{"compound": "Ag2MgP2S6", "space_group": "C2/c", "system": "at 300 K", "method": "r2SCAN+rVV10", "lattice thermal conductivity within one 100 nm grain (a) [W/(m K)]": 1.5, "lattice thermal conductivity within one 100 nm grain (b) [W/(m K)]": 1.4, "lattice thermal conductivity within one 100 nm grain (c) [W/(m K)]": 0.46}